Calculated properties

| crystal | method | result |
|---|---|---|
| 2D heterostructure MoTeSe/WSeTe | HSE06 with r2SCAN's spin-orbit shift | theoretical energy gap of WSeTe 1.49 eV; theoretical energy gap of MoTeSe 1.59 eV |
| 2D heterostructure PdS2/ZrS2 | HSE06 with r2SCAN's spin-orbit shift | theoretical energy gap of ZrS2 1.98 eV; theoretical energy gap of PdS2 2.21 eV |
| 2D heterostructure SnS2/PtO2 | HSE06 with r2SCAN's spin-orbit shift | theoretical energy gap of PtO2 3.43 eV; theoretical energy gap of SnS2 2.46 eV |
| phosphorene on PbI2 | HSE06 with r2SCAN's spin-orbit shift | theoretical energy gap of PbI2 2.54 eV; theoretical energy gap of phosphorene 1.55 eV |